DFT results

[ωB97X-D3(BJ)] gaseous Si(allyl)Me3⁺, doublet, cation of: (allyl)trimethylsilane: length of the shortest bond between central Si and ligand C = 1.847 angstrom, longest Si–C distance from the central atom to a ligand = 3.561 angstrom, min ∠C-Si-C = 114 deg, θ_max(C–Si–C) = 115 deg, smallest C-Si-allyl angle = 87 degrees, largest C-Si-allyl angle = 125 degrees
[ωB97X-D3(BJ)] gaseous SiMe3(NCO)⁺, doublet, cation of: (isocyanato)trimethylsilane: length of the shortest bond between central Si and ligand C = 1.834 angstrom, longest Si–C distance from the central atom to a ligand = 2.192 angstrom, Si–N interatomic distance = 1.661 angstrom, min ∠C-Si-C = 100 deg, θ_max(C–Si–C) = 121 deg, smallest C–Si–N bond angle = 98 deg